Computed values

crystal & space group & system & theory & calculated smallest valence-to-conduction band gap at the same k-point [eV] \\
\hline
monoclinic Ca$_2$SnGeTe$_4$ & P2/m & - & evGW0@r2SCAN & 1.750 \\
K2NiF4-type C2S & I4/mmm & +3% biaxial strain in the (100) plane, other dimensions held & GLLB-SC & 8.386 \\